Calculated properties

Calculations on RbFeF6 (R-3, rhombohedral) with r²SCAN+U yield a volume of 14.8 Å³ per atom.
With r²SCAN, we obtain for Al2S3 (Imm2, orthorhombic) a net magnetic moment of 0.00 μB per atom.
Calculations on O1-NiO2 (P-3m1) with r²SCAN's bands fitted to HSE06's (with spin-orbit coupling) yield a band gap of the bands used, in HSE06 with spin-orbit coupling of 2.48 eV.
With G0W0 from r²SCAN (with r²SCAN's spin-orbit coupling added), we obtain for GaAlO3 (R3c) a calculated least direct gap by G0W0 with spin-orbit coupling of 6.98 eV and a calculated excess of the least direct gap over the band gap by G0W0 with spin-orbit coupling of 0.09 eV.
With r²SCAN, we obtain for TiVCrAl (F-43m) a net magnetic moment of 0.00 μB per atom.
With HSE06, we obtain for Zn3Al5SiSb3Te4 (Pm) a calculated band gap of 1.75 eV.
With r²SCAN+D4, we obtain for NbSI2 (C2) a volume of 32.2 Å³ per atom.
Calculations on MgZr2N3 (Immm) with r²SCAN yield a formation energy of -1.73 eV per atom.
With HSE06, we obtain for OsSiS (Pmn2_1, orthorhombic) a formation energy of -0.48 eV per atom.
Calculations on NiMn4N5 (I4/mmm, tetragonal) with r²SCAN yield a net magnetic moment of 0.00 μB per atom.
Calculations on β-Ge3N4 (P63/m) with HSE06 yield a calculated least direct gap of 3.74 eV, a density of 5.29 g/cm³ and an energy above competing phases of -87 meV/atom. When Ge3N4 (phase not stated) is measured, the density is 5.25 g/cm³ (300 K).
With r²SCAN, we obtain for YInTe2 (R-3m, rhombohedral) a formation energy of -1.16 eV per atom.
With r²SCAN+rVV10, we obtain for K2HgZn2SnTe6 (C2/c, monoclinic) a volume of 34.7 Å³ per atom.
With HSE06, we obtain for CaBi4Ti4O15 (Cmc2_1, orthorhombic) a calculated least direct gap of 4.08 eV, a calculated band gap with spin-orbit coupling of 3.59 eV, a density of 7.17 g/cm³ and an energy above competing phases of 1 meV/atom. As measured, it has a band gap of 3.36 eV.
With r²SCAN, we obtain for HfTaCo2SnBi (P-4m2, tetragonal) a net magnetic moment of 0.00 μB per atom.
With r²SCAN, we obtain for Ga4OSe5 (P3m1, trigonal) a volume of 23.8 Å³ per atom.